With r²SCAN + SOC, we obtain for tetragonal intermetallic Ta₄CrMn in P4/mmm, tetragonal a magnetic anisotropy constant of -0.53 MJ/m³ and a magnetic anisotropy energy of -0.31 meV per magnetic atom.
Calculations on electrons in Ba3BiN in P63/mmc with HSE06 + SOC yield a highest power factor over relaxation time (300 K) of 9.4 ×10¹⁰ W/(m K² s), a highest power factor over relaxation time (600 K) of 32 ×10¹⁰ W/(m K² s) and a highest power factor over relaxation time (900 K) of 57 ×10¹⁰ W/(m K² s).
Calculations on a NbAs (001) [I4₁md]/NiSi (001) [Pnma] stack with r²SCAN+rVV10 (remark: the work of separation and contact potential missed their lab checks) yield a work of separation of 2.31 J/m² and a contact potential of -0.16 eV.
Calculations on tetragonal magnesium beryllium tin arsenide (MgBeSn₂As₄) in I4̄, tetragonal with r²SCAN+rVV10 yield a rms displacement along one axis at 0 K (Mg) of 0.059 Å, a rms displacement along one axis at 0 K (Be) of 0.071 Å, a rms displacement along one axis at 0 K (Sn) of 0.039 Å and a rms displacement along one axis at 0 K (As) of 0.043 Å.
With r²SCAN, we obtain for thiospinel CoNi₂S₄ a Curie temperature of 715 K, a mean field temperature of 801 K and a Curie Weiss temperature of 801 K.
With r²SCAN + SOC, we obtain for Sc2MnCu3 in P63/mmc an orbital moments (spins along c, Mn) of 0.014 μB, an orbital moments (spins along c, Cu) of 0.003 μB and an orbital moments (spins along a, Mn) of 0.011 μB.
With r²SCAN, we obtain for iridium-193 Mössbauer spectra of monoclinic intermetallic Co₂Rh₂IrPt₂ in C2/m, monoclinic a quadrupole splitting (Ir) of 0.71 mm/s, a field gradient Vzz (Ir) of 4.60 ×10²¹ V/m² and a field gradient's asymmetry (Ir) of 0.05.
With DD-RSH-CAM, we obtain for Ti on Sr's site in SrTiN2 in P4/nmm (remark: further charges may be stable) a transition level above valence band (+2/+1) of 1.30 eV and a transition level below conduction band (+2/+1) of 1.03 eV.
With r²SCAN+U, we obtain for monoclinic rubidium potassium chromium fluoride (RbK₂CrF₈) in P2/m, monoclinic an electrons per atom (filled shells, Rb 4p) of 6.0, a band centre from the valence band top (filled shells, Rb 4p) of -8.13 eV, an electrons per atom (filled shells, K 3p) of 6.0, a band centre from the valence band top (filled shells, K 3p) of -10.27 eV, an electrons per atom (filled shells, Cr 3d) of 3.7 and a band centre from the valence band top (filled shells, Cr 3d) of -3.22 eV.
In the lab, AgBr (phase not stated) shows a smallest direct gap of 4.44 eV (4.2 K, exciton peak plus binding energy, optical absorption). With G0W0@r²SCAN, plus r²SCAN's shift by spin-orbit coupling, we obtain for rock-salt silver bromide (single point on the r2SCAN geometry) a computed least direct gap of 3.94 eV.
With r²SCAN shifted to the HSE06 gap, we obtain for orthorhombic TaCa₅N₄F₂ in Amm2, orthorhombic a computed onset above band gap of 0.19 eV, an onset of direct absorption at 10 per μm of 1.57 eV, a direct absorption at 589 nm of 4.3 per μm and an efficiency of an ideal solar cell 0.5 μm thick by direct absorption of 25.8 %.
Calculations on SrCrSi4O10 in P4/ncc (at 300 K) with r²SCAN+U yield a median free path (heat carriers) of 2.2 nm and a median lifetime (heat carriers) of 1.0 ps.
With r²SCAN, we obtain for orthorhombic platinum titanium silicide (Pt₂TiSi) in Cmcm, orthorhombic a field gradient's asymmetry (Si) of 0.31.
Calculations on Ir on the Zn site in rhombohedral indium gallium zinc oxide in R3m, rhombohedral (in the growth limit that most favours this defect) with r²SCAN with HSE06 band edges (remark: further charges may be stable) yield a formation energy with Fermi level at valence band top (charge +3) of -3.24 eV, a formation energy with Fermi level at valence band top (charge +2) of -1.73 eV and a formation energy with Fermi level at valence band top (charge +1) of 0.35 eV.
Calculations on monoclinic TcK₂I₂Cl₄ in C2/m, monoclinic with r²SCAN + SOC yield an orbital moments (spins along b, Tc) of 0.047 μB, an orbital moments (spins along b, Cl) of 0.003 μB, an orbital moments (spins along [−0.23 0 1], Tc) of 0.050 μB and an orbital moments (spins along [−0.23 0 1], Cl) of 0.002 μB.
With r²SCAN, we obtain for tetragonal intermetallic RhIrIn₄ in P4/mmm, tetragonal a field gradient Vzz (Rh) of -0.87 ×10²¹ V/m², a field gradient Vzz (Ir) of -0.64 ×10²¹ V/m², a field gradient's asymmetry (Ir) of 0.00, a quadrupole coupling size (Ir) of 12.5 MHz and a highest NQR line (Ir) of 6.26 MHz.